Simulation summary

the gas-phase dissociation GeMe2F2 → GeMe2F + F was studied in B2GP-PLYP-D3(BJ)//ωB97X-D3(BJ) (remark: not checked against measurements), where its bond dissociation energy at 0 K equals 5.72 eV.

perovskite SrTiO3 with 2 La for Sr and 2 Al for Ti in 8 formula units (one quasi-random cell, stress-free, space group Amm2, pseudocubic axes a ≤ b ≤ c) was studied in r²SCAN+rVV10 (remark: this method missed its lab check; functionals disagree on whether it's polar; omits the quantum motion that keeps real SrTiO3 non-polar), where its soft-mode wavenumber along a equals 48 cm^-1, its polar soft-mode frequency ω_SM along b equals 106 cm^-1, its soft-mode frequency along the c axis equals 106 cm^-1, its Δε_soft/ε_ion along a equals 0.92, its b-axis soft-mode contribution normalized to the b-axis ionic dielectric constant equals 0.23 and its soft-mode share of the c-axis lattice permittivity equals 0.23.

Ca and Ti co-doped wurtzite AlN (16.7% and 16.7% of cation sites, respectively) ((0001) film, -2% biaxial strain, one Al32Ca8Ti8N48 SQS) was studied in DFT (LDA) (remark: not checked against measurements), where its v_L along c at constant D equals 9.12 km s⁻¹.

Within RPBE//rev-vdW-DF2, RuH(PF3)3(a) → RuH(PF3)2(a) + PF3(a) at the Al-terminated RuAl(100) surface (remark: this method puts whole depositions too far uphill; an adsorbate has partly split) is found to have a reaction energy at infinite separation of the adsorbed species of -1.09 eV.

A Ga atom (bonded to 4 O; 2.84 Å from the defect) at interstitial H (charge +1; as a hydroxyl; nearest metals Ga at 2.4 Å, Ga at 2.5 Å, In at 2.7 Å, Ga at 2.8 Å and In at 3.5 Å) in a-InGaZnO4 at a low density of 5.53 g/cm³ was studied in LAK on r²SCAN geometries (remark: such values missed their lab check; a learned potential made the glass), where its ⁷¹Ga NMR quadrupolar coupling parameter C_Q equals -18.0 MHz.

Within LAK on r²SCAN geometries, an O atom (bonded to 1 In and 2 Ga; 3.64 Å from the defect) at interstitial H (charge +1; as a hydroxyl; nearest metals In at 2.7 Å, In at 2.7 Å, In at 2.7 Å, Ga at 3.0 Å and In at 3.3 Å) in amorphous In-Ga oxide (In:Ga = 1:1) (remark: such values missed their lab check; a learned potential made the glass) is found to have a C_Q(¹⁷O) of 5.12 MHz.

Al on C's site next to interstitial H in C (space group Fd-3m) (in its lowest form at each charge) was studied in DFT-r2SCAN (remark: the pair may not be bound), where its trap level E_t − E_v (-2/-1) equals 4.35 eV, its pressure coefficient of ε(-1/-2) − E_V equals 4 meV/GPa and its pressure coefficient of the (-1/-2) transition level relative to the conduction band, as depth below the CBM equals 1 meV/GPa.

Within PBEsol on r²SCAN geometries, Zn interstitial in a-LaAlO3 (defect charge +2, ensemble average over cells) (remark: not checked against measurements; a learned potential made the glass; a lower path may be missing) is found to have a diffusion barrier for 10 Å of travel starting at the global-minimum site of 2.13 eV.

Ge_B in zinc-blende BN (in the q = +1 charge state) was studied in DFT-r2SCAN, where its Ge–N interatomic distance (4 closest N neighbours) equals 1.77 Å and its Ge–N stretching force constant for the 4 nearest N neighbors equals 26.6 eV/Å².

The reaction BH3(g) → BH2* + H* (dissociative adsorption; BH2 goes to the Ge rest atom and H to the Ge adatom) at an adatom and the nearest rest atom (bare Ge and bare Ge) on clean Ge(111)-2×2 with adatoms (1.66 nm² cell) was studied in RPBE//r²SCAN+rVV10 (remark: not checked against measurements), where its adsorption energy of the reactant before it reacts (negative values mean binding) equals -0.86 eV.

Within r²SCAN+rVV10//rev-vdW-DF2, breakdown of Mo(C6H6)(CO)3* into Mo(C6H6)(CO)2* and CO* on an Mo(110) surface carrying a preadsorbed O layer of 11.4 atoms per nm² (A = 1.75 nm²) (remark: the same calculation in rev-vdW-DF2 missed its lab check on clean surfaces' barriers; the layer has a lower arrangement that the search missed; the layer rearranges into a higher form than its reference, and a lower one may exist) is found to have an apparent activation energy relative to the gas-phase reactant of -2.14 eV.

Within PBE0-D3(BJ), gaseous HCN is found to have a C-H internuclear distance of 1.07 Å and a C-N internuclear distance of 1.15 Å.

Within rev-vdW-DF2, an ordered monolayer of the alcohol C18H38O (R-OH → RO* + ½ H2, R = octadecyl) on clean W(110) (4.72 molecules/nm², 1 per cell) (remark: this kind of calculation missed its lab check; such changes were mostly too negative) is found to have a work function shift relative to the uncoated surface of -2.38 eV.

Within scalar-relativistic LDA, a pair of neutral Fe and Pt atoms in vacuum (lowest state found, E(AB) − E(A) − E(B)) (remark: not checked against measurements; lacks spin-orbit coupling, which matters here) is found to have an interatomic potential at 1 Å of 141.0 eV, an interatomic potential at 1.1 Å of 84.00 eV, an interatomic potential at 1.2 Å of 49.74 eV, an interatomic potential at 1.3 Å of 28.85 eV, an interatomic potential at 1.4 Å of 15.92 eV and an interatomic potential at 1.5 Å of 7.630 eV.

Within r²SCAN + defect scattering theory, Si on Hf's site in Hf2Si (space group I4/mcm) (remark: not checked against measurements) is found to have an isotropic average of the dilute-limit defect resistivity per at.% of 28.6 μΩ cm per at.%, a residual resistivity increase per at.% of defects along [100], dilute limit of 36.8 μΩ cm per at.% and a specific residual resistivity along the c axis (dilute limit) of 12.3 μΩ cm per at.%.

Within PBEsol + Boltzmann transport with a constant relaxation time, intermetallic K2Hg7 (space group P-3m1, #164) (relaxed using the r2SCAN functional) (remark: the same calculation in r2SCAN missed its lab check on Hall coefficients for a constant mean free path) is found to have an ordinary Hall coefficient R_0 at 295 K in a weak field parallel to a (negative for electron-like carriers) of -1.25 ×10⁻¹⁰ m³/C, a low-field ordinary Hall coefficient R_H at 295 K for B ∥ c of 4.11 ×10⁻¹⁰ m³/C and a directional mean of the ordinary Hall coefficient for ω_cτ ≪ 1 at 295 K (R_H < 0 for electrons) of 0.540 ×10⁻¹⁰ m³/C.

Within RPBE on rev-vdW-DF2 geometries, one K atom on free-standing monolayer 1H-NbS2 with two S vacancies, one in each face and as close as they can be (remark: the same calculation in r2SCAN+rVV10 missed its lab check; a site away from the opening is lower) is found to have an E_bind at the most favourable binding site, free-atom reference, positive when bound of 2.91 eV and a lowest-energy-site energy with respect to an adatom on the pristine monolayer of 0.26 eV.

Within HSE06 on r²SCAN geometries, an In atom (bonded to 5 O; 3.72 Å from the defect) at an O vacancy holding two H (charge +2; as one H on metal and a hydroxyl; the missing O was bonded to 1 In and 3 Zn; nearest metals Zn at 1.8 Å, In at 2.0 Å, Zn at 2.4 Å, Zn at 2.4 Å and In at 3.6 Å) in amorphous mixed oxide of indium, gallium and zinc in the atomic proportions 5:1:6 (remark: such values missed their lab check, which had only other elements; a learned potential made the glass; includes a lasting rearrangement of the glass) is found to have a ¹¹⁵In NQCC (C_Q) of 113 MHz.

Within r²SCAN+rVV10, the 180° domain wall on (110) in polar orthorhombic (Pca21) Hf0.5Zr0.5O2 (with the tetragonal pattern reversed and the polar layers in register, cations ordered in planes that alternate along c) is found to have a mean bond length d_av of Hf away from the domain wall of 2.144 Å, a mean bond length d_av of Zr away from the domain wall of 2.160 Å, an average bond length of Zr at the domain wall of 2.161 Å, an average bond length of Hf at the domain wall of 2.144 Å, an average Hf bond length in the activated state for wall propagation of 2.174 Å and an average Zr bond length in the activated state for wall propagation of 2.186 Å.

an interstitial O2 molecule in amorphous In-Ga-Zn oxide (In:Ga:Zn = 2:1:2) (at a site beside a void where it rests at charge 0 as a triplet O2 molecule, with O bonded to Zn at 2.35 Å, and O bonded to In at 2.56 Å, Fermi level at the conduction band minimum, against O2 gas) was studied in DFT-r2SCAN (remark: a learned potential made the glass; not checked against measurements, and a related check on crystals missed; without dispersion; one site in one model), where its defect formation energy E^f[X^q] for q = 0 equals 0.90 eV, its defect formation energy E^f[X^q] for q = -1 equals 0.52 eV and its defect formation energy E^f[X^q] for q = -2 equals 0.26 eV.

initially bare bixbyite In2O3(111), after replacing 10.1 O per nm² by S (cell area 1.78 nm²) was studied in HSE06//r²SCAN+rVV10 (remark: a rebuilt layer, which a real surface needn't reach), where its vacuum level offset between the modified and unmodified surfaces (modified minus unmodified), referenced to the bulk-like region of the slab equals 1.25 eV.

Within ωB97M-V//ωB97X-D3(BJ), the product complex of the gas-phase ligand exchange AlH(CH3)2 + SiH2Cl2 → AlH(CH3)Cl + SiH2ClCH3 (singlet) (remark: not checked against measurements) is found to have an enthalpy minus the summed enthalpies of the isolated reactants, all at 298 K of -123.8 kJ mol⁻¹.

Within r²SCAN+rVV10, tetragonal (P42/nmc) ZrO2 co-doped with 6.25 at.% Y and 6.25 at.% Nb (cation basis) (Zr28Y2Nb2O64 SQS supercell, one configuration, matched to the polar phase's (001) plane at -2% biaxial strain, own lowest-energy orientation) (remark: not checked against measurements) is found to have a mean high-frequency relative permittivity of 5.11.

Pd_C in zinc-blende SiC was studied in DD-RSH-CAM (remark: less sure for a partly filled d or f shell), where its trap level E_t − E_v (+1/+2) equals 1.83 eV, its trap depth E_c − E_t (+1/+2) equals 0.61 eV, its trap level E_t − E_v (0/+1) equals 2.14 eV and its trap depth E_c − E_t (0/+1) equals 0.31 eV.

Ca_Ga in wurtzite GaN (space group P63mc, #186) (net spin moment: 1 μB for charge 0, 0 μB for charge -1) was studied in DD-r²SCAN (remark: from an extrapolated curve; such values missed their lab check), where its relaxation energy in charge state 0, from the equilibrium geometry of charge state -1 equals 0.57 eV and its Huang–Rhys factor S for relaxation in charge state 0 from the geometry of charge state -1 equals 15.

A neutral Si vacancy in Mo3Si (space group Pm-3n) (removed Si referred to the pure element) was studied in DFT-r2SCAN (remark: not checked against measurements), where its E_form equals 3.72 eV.

Within PBE0-D3(BJ)//ωB97X-D3(BJ), the gas-phase electron-impact ion-pair formation SF4Cl + e⁻ → SF3Cl⁺ (weakly bound complex) + F⁻ + e⁻ (remark: not checked against measurements) is found to have a reaction threshold energy from thermochemistry at 0 K of 9.18 eV.

Within rev-vdW-DF2, the band of the bend of SiH bonded to Ge and two Si (the lower in wavenumber of 2 such; one mode per cell) at the reacting site before the step H* + Cl* → HCl(g) (at the two atoms of one dimer (Si-H and Ge-Cl)) on otherwise unpassivated Si(001)-2×1 surface (simulation cell of 2.4 nm²) (remark: not checked against measurements) is found to have a per-cell infrared absorption intensity for light polarized normal to the surface of 0.2 km/mol.

Within HSE06-D3(BJ)//r²SCAN+rVV10, the reaction Ru(tmm)(CO)3 → Ru(tmm)(CO)2* + CO (Ru(tmm)(CO)3 = tricarbonyl(trimethylenemethane)ruthenium) at a full inhibitor layer of pivalic acid (bound by tBuCOOH + OH* → C5H9O2* + H2O; 2.8 per nm²) on OH-terminated amorphous SiO2 (4.1 OH nm⁻²) (supercell area of 1.45 nm²) (remark: not checked against measurements; one patch of a glass that a learned potential made; the slab has a lower form) is found to have a transition-state energy relative to the separated reactants of 2.08 eV, a surface reaction barrier starting from the adsorbed state of 2.72 eV, a change in transition-state energy on inhibition, inhibited minus uninhibited, most favourable site on each surface of 1.14 eV, an E(adsorbed products) − E(separated reactants) of 1.80 eV and an E(separated products) − E(separated reactants) of 1.71 eV.

Within DFT (LDA), ZrO2:(Ga,F) in the polar Pca2₁ phase, 6.25% cation-site Ga and 3.12% anion-site F (fully relaxed, one Zr30Ga2O62F2 special quasirandom structure (SQS), single-domain, x_1 along the long axis and x_3 along P, with P referenced to fluorite) (remark: not checked against measurements) is found to have an e33 of -1.81 C/m2, an e31 of -1.59 C/m2, an e32 of -1.78 C/m2, an e15 of -0.38 C/m2 and an e24 of 0.83 C/m2.

P_Ga in corundum-type Ga2O3 was studied in DFT-HSE06 (remark: this charge state isn't settled), where its nearest-neighbour distance d_NN of P (neighbour: O), charge +2 equals 1.68 Å, its off-center distance of the P dopant, charge state +2 equals 0.17 Å, its nearest-neighbour distance d_NN of P (neighbour: O), charge 0 equals 1.68 Å and its off-center distance of the P dopant, charge state 0 equals 0.28 Å.

Within DFT-r2SCAN, Hf0.5Zr0.5O2:Ni (Pca2₁, 6.25% cation-site substitution, 3.12% of O sites vacant for charge balance) (fully relaxed, one Hf15Zr15Ni2O62 special quasirandom structure (SQS), single-domain, x_1 along the long axis and x_3 along P, with P referenced to fluorite) (remark: not checked against measurements) is found to have a C44 of 76 GPa, a C55 of 74 GPa and a C66 of 101 GPa.